DFT results

freestanding (001)-oriented tetragonal Hf₀.₅Zr₀.₅O₂ (P42/nmc) thin film with a thickness of 6 cation layers, indexed on a 3.6 × 3.6 × 5.2 Å cell, Hf and Zr in alternate planes, at +3% biaxial strain, bare, held to its symmetry by LDA on r²SCAN+rVV10 geometries (remark: not checked against measurements) → energy of the equally strained crystal that it was cut from relative to the bulk monoclinic (P21/c) phase without strain 250.0 meV per cation
Mo [Im-3m], free-standing 1.1 nm thick (100) film, 7 atomic layers, with 10.1 Cl atoms/nm² adsorbed in an ordered layer on the top face, 300 K, current along [001] by r²SCAN (remark: not checked against measurements; its moments are unsure; the adsorbed atoms are so close that they probably repel and overlap; a lower magnetic state may have been missed) → ballistic conductance per width 12.5 G₀/nm, ballistic conductance per cross-sectional area 0.878 ×10¹⁵ S/m², ratio to the bulk's ballistic conductance per area 0.713, ratio to the bulk's conductivity (at the same constant relaxation time) 0.407